First-principles data

We ran AM05 on a (001) film of TiSi (about 10 Å thick) and found that its density of states N(E) averaged over approximately EF ± 0.2 eV is 0.859 states/eV per atom. We ran PBE on Fe2CoNi [P4/mmm] (remark: doubtful: the cell's symmetry or starting geometry may have kept it from a lower structure) and found that its density of states N(E) averaged over approximately EF ± 0.2 eV is 1.164 states/eV per atom, its spin polarization ratio near the Fermi energy is -75.31 % and its maximum spin magnetic moment on a single atom is 2.704 μ_B. When BeSnAs2 [R3m] is calculated with LDA (remark: doubtful), the density of states N(E) averaged over approximately EF ± 0.2 eV is 0.027 states/eV per atom. We ran r2SCAN on Ta2NbSi6(001) surface [C222] (film 6.6 angstroms in thickness) and found that its density of states N(E) averaged over approximately EF ± 0.2 eV is 0.760 states/eV per atom. We ran PBE on CoNiCuSn [P21/m] and found that its density of states N(E) averaged over approximately EF ± 0.2 eV is 0.973 states/eV per atom, its spin polarization ratio near the Fermi energy is -49.50 % and its maximum spin magnetic moment on a single atom is 1.211 μ_B. We ran r2SCAN+SOC on Pt3Se2Te4 [Cm] and found that its density of states N(E) averaged over approximately EF ± 0.2 eV is 0.301 states/eV per atom. When B20 MnSi(001) surface [P213] (film 4.4 angstroms in thickness) is calculated with LDA, the density of states N(E) averaged over approximately EF ± 0.2 eV is 0.780 states/eV per atom, the spin polarization ratio near the Fermi energy is -22.90 % and the maximum spin magnetic moment on a single atom is 2.391 μ_B. We ran PBE on Y2AlSnSi2(010) surface [C2/m] (film 4.2 angstroms in thickness) and found that its density of states N(E) averaged over approximately EF ± 0.2 eV is 0.532 states/eV per atom. We ran LDA on the (10-10) surface of NiAs-type NiBi [P63/mmc] (3.6 Å film) and found that its density of states N(E) averaged over approximately EF ± 0.2 eV is 1.342 states/eV per atom. We ran r2SCAN on a 2D form of 2H-NbS2 (4L) and found that its density of states N(E) averaged over approximately EF ± 0.2 eV is 0.837 states/eV per atom. We ran MS2 on a (10-10)-oriented slab of In2BiTe3 (roughly 8 Å in thickness, a {211} face of the cubic parent, outermost indium substituted with yttrium) and found that its density of states N(E) averaged over approximately EF ± 0.2 eV is 0.335 states/eV per atom. We ran PBE on the (001) surface of Pt3Au [C2/c] (6.9 Å film) and found that its density of states N(E) averaged over approximately EF ± 0.2 eV is 1.593 states/eV per atom.